Calculated properties

Calculations on Ti on the Zr site next to Hf on the Zr site in monoclinic ZrO2 (charge -2, spin 1, about C1 symmetry, nucleus: Ti with 7 O at 2.15 to 2.34 Å, part of the defect and with the most spin) with DD-PBE0 on HSE06 geometries (remark: transition-metal guests' couplings missed their lab check; the orbital term is left out, and may be large) yield an axial component of the ⁴⁷Ti hyperfine tensor, (A∥ − a_iso)/2 of -2.91 MHz.

With r2SCAN with HSE06 band edges, we obtain for a Pd interstitial in cubic BAs (under the most favourable growth conditions for the dopant, Δμ_Pd = -1.03 eV relative to the elemental phase) (remark: a lower state may be missing; not checked against measurements) a ΔE_f(q = 0) with the Fermi energy at the VBM of 5.54 eV and a formation energy with the Fermi level at midgap of 5.54 eV.

With PBEsol on r2SCAN geometries, we obtain for the Rh interstitial defect in hydrogenated a-C with 36 at.% H (q = 0, mean over supercells) (remark: not checked against measurements; the glass is a bond-switching model) an activation barrier for moving 10 Å from the ground-state site of 2.73 eV.

Calculations on Ti(CH3)Cl3* + SiCl3* -> Ti(CH3)Cl2* + SiCl4* on Si/Ti-terminated Ti5Si3 (0001) with harmonic transition-state theory on optB88-vdW//rev-vdW-DF2 (remark: the same calculation in rev-vdW-DF2 missed its lab check on barriers; the program warned about an electronic state; the path may rise further; only an estimate, as no saddle converged) yield a 200 °C forward rate constant per site at unit coverages, log10(k/s⁻¹) of -22.0, a 300 °C forward rate constant per site at unit coverages, log10(k/s⁻¹) of -15.5, a 400 °C forward rate constant per site at unit coverages, log10(k/s⁻¹) of -11.0 and a log₁₀(k_−1/s⁻¹), reverse step, per site with θ = 1 for each reacting adsorbate, T = 300 °C of -11.7.

Calculations on an O atom (bonded to 2 Ga and 2 Zn; to 2 Ga and 1 Zn without the defect; 3.39 Å from the defect) at an O vacancy holding one H (charge -1; as H on metal; the missing O was bonded to 2 Ga and 1 Zn; nearest metals Ga at 1.2 Å, Ga at 1.8 Å, Zn at 2.1 Å, Ga at 3.4 Å and Ga at 3.7 Å) in amorphous gallium-zinc oxide (1:1 Ga:Zn) with LAK on r2SCAN geometries (remark: such values missed their lab check; a learned potential made the glass; metals trap two of the electrons) yield a NQCC C_Q for ¹⁷O of 2.83 MHz.

With r²SCAN, we obtain for an O atom (bonded to 3 In; 2.94 Å from the defect) at an O vacancy (charge 0; the missing O was bonded to 2 In and 1 Ga; nearest metals In at 1.6 Å, Ga at 1.7 Å, In at 2.6 Å, In at 3.3 Å and In at 3.6 Å) in amorphous indium-gallium oxide (2:1 In:Ga) (remark: not checked against measurements; a learned potential made the glass; with the core hole its sign may differ) an O 1s BE shift (initial state only) vs. mean O BE of the defect-free film of 0.10 eV and an O 1s binding energy shift in the initial-state approximation, relative to the same atom without the defect of 0.19 eV.

With r2SCAN+rVV10 on rev-vdW-DF2 geometries, we obtain for an ordered monolayer of the carboxylic acid C7H6O2 (R-COOH → RCOO* + ½ H2, R = phenyl) on clean tantalum (110) surface (3.72 × 10¹⁴ molecules/cm², 2 per cell) (remark: not checked against measurements) a Φ_bare of 5.01 eV.

With r²SCAN, we obtain for Hg on the Al site in alpha-Al2O3 (space group R-3c, rhombohedral) (total spin moment of 0 μB in the -1 charge state and 1 μB in the -2 charge state) (remark: from an extrapolated curve; such barriers missed their lab check, and real ones can be far lower) a ΔE_b for electron capture, q = -1 (classical, from potential energy curves along the configuration coordinate) of 0.06 eV and an electron capture barrier from Marcus theory (initial charge state -1) of 0.07 eV.

Calculations on the aqueous conversion of [Hf(C6H4O2)2(H2O)3] (distorted pentagonal bipyramidal, singlet, ligand bound by 4 phenolic O) to [Hf(C6H4O2)(C6H5O2)(OH)(H2O)3] (pentagonal bipyramidal, singlet, ligand bound by 3 phenolic O, protonated at phenolic O) (balanced by liquid water; ligand, in any protonation state: catecholate) with r2SCAN-D4/SMD//B3LYP-D4 with no outer waters (remark: not checked against measurements) yield a ΔG° at 25 °C of 11.5 kJ mol⁻¹.

With PBEsol, we obtain for amorphous Ru48Ta12C40 (a-Ru48Ta12C40) (quenched from the melt) (remark: some light atoms bonded to each other; a learned potential made the glass) a N(E_F) of 0.56 states/(eV atom).

With DD-PBE0 on HSE06 geometries, we obtain for a vacancy of Ge next to interstitial H in diamond-cubic Ge (space group Fd-3m) (at the measured lattice, charge 0, spin 1/2, about Cs symmetry, nucleus: H with 1 Ge at 1.54 Å, part of the defect, 2.75 Å from the atom with the most spin) (remark: probably depends on the cell's size; sensitive to the k-mesh) a net unpaired spin inside the atomic Voronoi polyhedron of 0.027 electrons.

With PBE0-D3(BJ) on r2SCAN+rVV10 geometries, we obtain for the reaction Si-O + H2 → Si-H + H-O of one molecule with one Si-O bond in amorphous SiO2 of ordinary density, built by bond switching (mean over 3 typical bonds) (remark: the same calculation in r2SCAN+rVV10 missed its lab check on reaction energies; the glass is a bond-switching model) an energy of the product minus that of the free molecule plus the empty glass of 1.47 eV.

With LAK on r2SCAN geometries, we obtain for an O atom (bonded to 3 Ga; 2.29 Å from the defect) at an O vacancy holding one H (charge +1; as H on metal; the missing O was bonded to 3 Ga; nearest metals Ga at 1.6 Å, Ga at 2.8 Å, Ga at 3.0 Å, Ga at 3.1 Å and Ga at 3.3 Å) in a-Ga2O3 (remark: such values missed their lab check; a learned potential made the glass) a NQCC C_Q for ¹⁷O of 6.10 MHz.

With RPBE//r2SCAN+rVV10, we obtain for the reaction 1/2 F2(g) → F(surface) on 7.5 F/nm² adsorbed on the initially bare 4H-SiC (11-20) surface (lateral cell area of 1.07 nm²) (remark: r2SCAN+rVV10 missed its lab check on metals) a cumulative average reaction energy up to this coverage, starting from zero of -4.07 eV and a coverage-averaged reaction energy, 3.7 nm⁻² → this coverage of -4.03 eV.

Calculations on the Ti-Ti pair (Ti on Co's site) in Co (space group Fm-3m) (108-site supercell, 4.98 Å apart, on lattice sites 4.97 Å apart, sharing 1 host neighbour, parallel moments) with r²SCAN yield a local magnetic moment on Ti of 0.73 μB.

With r²SCAN, we obtain for rock salt ZnO with Mn on 16.7% of the cation sites (stress-free, one quasi-random Zn40Mn8O48 cell) (remark: not checked against measurements) an a of 4.296 Å.

With HSE06, we obtain for a H interstitial next to C on the B site in c-BN (charge -1, spin 1/2, about Cs symmetry, nucleus: N with 3 B at 1.48 to 1.49 Å, 1.96 Å from the atom with the most spin) (remark: this charge is never the stable one) a ¹⁴N A-tensor eigenvalue of smallest magnitude of 65.7 MHz, a ¹⁴N HFC principal value A_ii (second largest in magnitude) of 65.8 MHz, a principal ¹⁴N hyperfine coupling constant of largest magnitude of 110 MHz and a core spin-polarisation contribution to the ¹⁴N Fermi contact term of -13.6 MHz.

Calculations on Zn on Ti's site in tetragonal BaTiO3 (space group P4mm) (in the growth that favours it most, with chemical potentials relative to the elements of -2.18 eV for Zn and -8.88 eV for Ti) with r2SCAN with HSE06 band edges (remark: the perfect host is probably unstable at 0 K; not checked against measurements) yield a ΔE_f(q = 0) with the Fermi energy at the VBM of 2.43 eV.

With transition-state theory on HSE06-D3(BJ)//r2SCAN+rVV10, we obtain for the ligand transfer F* + SiHCl(CH3)2 → Cl* + SiHF(CH3)2, which hands Cl to the added Zn atom (originally bonded to 5 F) on ZnF2(110) with one added ZnF2 unit (1.65 nm² cell) (remark: r2SCAN+rVV10 missed its lab check on barriers) a log10 k_ads→TS (s⁻¹) at 150 °C, adsorbed state as reactant of 6.5, a log10 k_ads→TS (s⁻¹) at 250 °C, adsorbed state as reactant of 7.7 and a log10 k_ads→TS (s⁻¹) at 350 °C, adsorbed state as reactant of 8.5.

With r2SCAN-D4//ωB97X-D3(BJ), we obtain for the gas-phase protolysis Ru(Me-amd)2(CO)2 + (CH3)2NNH2 → Ru(CH3N(CH3)NH)(Me-amd)(CO)2 + HMe-amd (HMe-amd: N,N'-dimethylacetamidine, Me-amd: N,N'-dimethylacetamidinate) (remark: the same calculation in ωB97M-V missed its lab check on transition metals' reaction enthalpies) an enthalpy change of the reaction at 298 K of 41.1 kJ mol⁻¹.

Calculations on Si diffusion along the Σ19 (116)[1-10] symmetric tilt grain boundary in bcc Mo with r²SCAN (remark: this method missed its lab check) yield an energy penalty for substitutional occupancy by Si relative to its most stable state there of 0.00 eV, an energy of substitutional Si paired with an Mo-site vacancy, relative to the lowest-energy Si state there of 0.77 eV and an energy of interstitial or interstitialcy Si above the most favourable Si configuration there of 0.41 eV.

Calculations on the gas-phase protolysis In(CH3)2Cl + HCl → In(CH3)Cl2 + CH4 with r2SCAN-D4//ωB97X-D3(BJ) (remark: the same calculation in ωB97M-V missed its lab check on activation energies) yield a singlet TS enthalpy relative to isolated reactants (T = 298 K) of 16.1 kJ mol⁻¹.

Calculations on gaseous AlMe3(OH2) (name: aquatrimethylaluminium) with G0W0@ωB97X-D3(BJ)//ωB97X-D3(BJ) (remark: not checked against measurements) yield a binding energy of occupied level 8, counted from the highest, with levels of like energy grouped of 21.2 eV, a binding energy of occupied level 9, counted from the highest, with levels of like energy grouped of 21.6 eV and a binding energy of occupied level 10, counted from the highest, with levels of like energy grouped of 34.5 eV.

Calculations on a H interstitial next to Ag on the Zn site in sphalerite (ZnS) (charge 0, C3v symmetry, local vibrational mode: the highest of 4, mainly a stretch of S-H) with RPBE at r2SCAN's lattice yield a harmonic wavenumber for a supercell of 64 lattice sites with single-k-point sampling of 2298 1/cm.